DFT results

SG4 gives a Sc substitutional on Hf (8-fold site) in hexagonal Ge3 Hf5 in P63/mcm, #193 (substituted fraction x = 1/20) a D(E) averaged from about 0.4 eV below to about 0.4 eV above E_F of 0.519 states/eV per atom.
HSE12s gives a neutral In vacancy (site 1 of 3) in Sc3In5 in Cmmm (32-atom cell) a D(E) averaged from about 0.4 eV below to about 0.4 eV above E_F of 0.488 states/eV per atom.
HSE06 predicts that tetragonal In1 La2 Mg1 N1 in P4/mmm, #123 has a D(E) averaged from about 0.4 eV below to about 0.4 eV above E_F of 0.247 states/eV per atom.
LDA predicts that a neutral Mg vacancy (13-fold site) in Mg5Rh2Pt in Pbam (32-atom cell) has a D(E) averaged from about 0.4 eV below to about 0.4 eV above E_F of 0.375 states/eV per atom.